DFT results

## orthorhombic ZnSiN2 in Pna21
r2SCAN results
wavenumber of the most intense Raman band: 648 cm-1
percentage of the total Raman spectral area in the strongest line: 19
scattering efficiency of the strongest Raman line: 8.1 ×10⁻⁹ per cm per sr
differential Raman cross section per unit volume summed over all lines: 44 ×10⁻⁹ per cm per sr
orientationally averaged clamped-ion permittivity: 4.80

## cubic SnRh₂Ca in Fm3̄m
r2SCAN results
wavenumber of the most intense Raman band: 142 cm-1